Nb3N (space group Pnma, No. 62); PBEsol+DMFT at 600 K with a fixed double counting; magnetic-ion character at the poorer band edge in DMFT, set to 0 if gapless or if a wide band determines the gap: 0.00 %
Zn2PN3 (space group Cc, No. 9); r²SCAN; net magnetic moment μ: 0.00 μ_B/atom
Fe2Ni4N (space group Cmmm, No. 65); r²SCAN; bulk elastic modulus: 201 GPa
La3B2 (space group P4/mbm, No. 127); r²SCAN; formation energy per atom: -0.28 eV atom⁻¹
AlSnTaO6 (space group P42nm, No. 102); r²SCAN+rVV10; net magnetic moment μ: 0.00 μ_B/atom
α-V2O5 (space group Pmmn); r²SCAN+U+rVV10; bulk elastic modulus: 79 GPa [observed: bulk modulus 50 GPa]
Ca4SnBi4 (space group P3m1, No. 156); r²SCAN; density: 6.09 g/cm3; formation energy ΔEcp relative to the most competing phases: 28 meV atom⁻¹; cohesive energy Ec: 3.11 eV atom⁻¹; total DOS at the Fermi energy: 0.07 per eV per atom
FeSc2TaS6 (space group P-31m); HSE06; largest site-resolved magnetic moment: 3.42 Bohr magnetons; saturation magnetization: 0.17 T
PtSi2O6 (space group C2/c, No. 15); r²SCAN; computed VBM–CBM gap: 2.12 eV
LiSi3N4 (space group Cmc21, No. 36); r²SCAN; shear modulus μ: 119 GPa; E: 288 GPa
BeO (space group Fm-3m); r²SCAN0; computed VBM–CBM gap: 11.98 eV [observed: BeO (P63mc): band gap 10.6 eV]
Ir3TaO8 (space group Immm, No. 71); r²SCAN; bulk elastic modulus: 283 GPa